Computed values

Crystal	Space group	Case	Method	Remark	E_form [eV]
tetragonal ordered Si0.5Ge0.5O2	P-4m2	neutral Si vacancy (VSi), 24 atoms per supercell, pure elements as reference	DFT (LDA)	doubtful: it includes the strain energy of another functional's geometry	14.9
cubic Ba2O6TiZr	Fm-3m	neutral Zr vacancy (VZr), 40 atoms per supercell, pure elements as reference	DFT-PBEsol	doubtful: it includes the strain energy of another functional's geometry	15.7
SnSi3Ge4	Amm2	neutral Sn interstitial, 32-atom cell, from the pure elements	PET-MAD-S 1.6 (machine-learned potential)	-	4.1
rhombohedral BiSeTeTl	R3m	neutral antisite Te on the Tl sublattice (TeTl), 28 atoms per supercell, pure elements as reference	DFT (LDA)	-	1.6
monoclinic AlAs4Ga4P	Cm	neutral antisite P on the As sublattice (PAs) (site 4 of 4), 30 atoms per supercell, pure elements as reference	SevenNet-l3i5 (machine-learned potential)	-	-0.1
trigonal AlIn2P3	P-3m1	neutral antisite In on the P sublattice (InP) (next to 6 In), 24 atoms per supercell, pure elements as reference	vdW-DF-cx	doubtful: it includes the strain energy of another functional's geometry	0.7
orthorhombic ordered Si0.75Ge0.25O2	Cmmm	neutral O vacancy (VO) (site 2 of 3), 24 atoms per supercell, pure elements as reference	DFT-PBE	-	4.5
InGa2NAs2	P3m1	neutral O interstitial, 24-atom cell, from the pure elements	MACE-MPA-0 (machine-learned potential)	-	-1.1
SC16 AlAs	-	neutral native Al interstitial (Al_i), aluminum-rich, 32 atoms/cell	PET-OMAD-S+D3(BJ) (machine-learned potential)	-	2.0
trigonal F6Rb2Sn	P-3	neutral F vacancy (VF), 27 atoms per supercell, pure elements as reference	SCAN	doubtful: it includes the strain energy of another functional's geometry	5.0
rhombohedral Al3As3In2P2	R3m	neutral antisite In on the As sublattice (InAs) (site 1 of 3), 30 atoms per supercell, pure elements as reference	PET-MAD-S 1.6+D3(BJ) (machine-learned potential)	-	2.9
monoclinic ordered Sn0.3Ge0.3Si0.4	Cm	neutral Sn vacancy (VSn) (next to 4 Ge), 30 atoms per supercell, pure elements as reference	PET-OMat-S (machine-learned potential)	-	1.5
Mg4SiGe	P4/mmm	neutral Ge vacancy, 24-atom cell, from the pure elements	DFT (LDA)	doubtful	2.2
monoclinic Al8Mo3	C2/m	neutral Mo vacancy (VMo) (12-fold site), aluminum-rich, 33 atoms/cell	DFT-PBEsol	-	0.8
rhombohedral Al3GaO8Zn2	R-3m	neutral antisite Zn on the Al sublattice (ZnAl), 28 atoms per supercell, pure elements as reference	revPBE+D3(BJ)	-	5.8
monoclinic GeN4Si2	P21/m	neutral N vacancy (VN) (site 3 of 4), 28 atoms per supercell, pure elements as reference	DFT-PBEsol	doubtful	4.7
rock-salt SrS	Fm-3m	neutral Li interstitial, 32-atom cell, S-rich	DFT-PBE	-	1.1
rhombohedral BiKS2	R-3m	neutral Bi vacancy (VBi), 28 atoms per supercell, pure elements as reference	PBE+D3	doubtful: it includes the strain energy of another functional's geometry	4.9
orthorhombic CoNiSi8Ti2	Cmmm	neutral native Ni interstitial (Ni_i), 24 atoms per supercell, pure elements as reference	SevenNet-l3i5 (machine-learned potential)	doubtful: it relaxed to a cell whose proportions differ from the given one's by over 8%	-0.3
ZrRe2	P63/mmc	neutral Re vacancy (site 2 of 2), 36-atom cell, Zr-rich	rSCAN	doubtful: it includes the strain energy of another functional's geometry	2.9
tetragonal Cu2O	P42/nnm	neutral O vacancy (VO), (001) biaxial strain ε = +0.8%, 24-atom cell, Cu-rich limit	DFT-PBEsol	-	1.1
orthorhombic SiTi	Cmmm	neutral Ti vacancy (VTi), titanium-rich, 32 atoms/cell	DFT-PBE	-	1.5
monoclinic HfO8Ta2Zr	Pm	neutral native O interstitial (O_i), 24 atoms per supercell, pure elements as reference	DFT-PBEsol	-	-2.5
triclinic Ge3N4O2Si	P1	neutral native O interstitial (O_i), 30 atoms per supercell, pure elements as reference	MACE-MPA-0 (machine-learned potential)	-	0.7
hexagonal AuGeSc	P63mc	neutral antisite Ge on the Au sublattice (GeAu), 36 atoms per supercell, pure elements as reference	DFT-PBE	-	1.9
monoclinic Cd5S2SeTe2	Cm	neutral antisite Se on the S sublattice (SeS) (site 1 of 2), 30 atoms per supercell, pure elements as reference	MACE-MPA-0+D3(BJ) (machine-learned potential)	-	0.1
rhombohedral Al2GaInSe6	R3	neutral native In interstitial (In_i), 30 atoms per supercell, pure elements as reference	DFT-PBEsol	doubtful	1.4
Li5PCl2	P2/m	neutral Li vacancy (site 3 of 5), 32-atom cell, from the pure elements	DFT-PBEsol	-	1.7
cubic K2NbO6Ta	Fm-3m	neutral Ta vacancy (VTa), 40 atoms per supercell, pure elements as reference	DFT-PBE	doubtful: it includes the strain energy of another functional's geometry	17.2
trigonal Ge2Sc2Te5	P-3m1	neutral Ge vacancy (VGe), 36 atoms per supercell, pure elements as reference	rev-vdW-DF2	-	0.2
MgTiO3	-	neutral Ti-on-Mg antisite in a sheet, 30-atom cell, from the pure elements	DFT-PBEsol	-	0.8
orthorhombic Hf3N4O6Ti3	Amm2	neutral antisite Hf on the Ti sublattice (HfTi) (next to 3 N and 3 O), 48 atoms per supercell, pure elements as reference	r²SCAN+D3(BJ)-ATM	doubtful: it includes the strain energy of another functional's geometry	-1.1